Crystal	Space group	Functional	Remark	Energy of mixing from Na2PtSe2 and Na2PdSe2 in the Cmc21 structure [meV/atom]
Na4PdPtSe4	Cm	r2SCAN+D3(BJ)	doubtful: it includes the strain energy of another functional's geometry	0.042